Calculated properties

C2H4 adsorbed on bare α-quartz SiO2(0001), closed by siloxane bridges, coverage 0.70 per nm², intact; r2SCAN+rVV10; substrate deformation energy E$_{def}$,sub 0.00 eV; distortion energy of the adsorbate, E$_{dist}$,ads 0.00 eV; interaction energy of the strained adsorbate and surface in the distortion/interaction analysis -0.18 eV; nonlocal vdW term of the adsorption energy -0.12 eV; change in zero-point energy upon adsorption 0.02 eV; highest-frequency harmonic mode of the adsorbate 3220 cm-1